DFT results

transition-state theory on ωB97M-V//r2SCAN+rVV10 run on amorphous SiO2 with 4.1 OH per 100 Å² of surface, reaction OH* + PhSH → SPh* + H2O (PhSH = benzenethiol), A = 1.45 nm², P = 10 Pa (remark: not checked against measurements; one patch of a glass that a learned potential made; the slab has a lower form) finished: Arrhenius desorption energy E_des of the gaseous product, T = 250 °C = 0.16 eV, base-10 logarithm of the product desorption rate constant in s⁻¹ at 250 °C = 12.9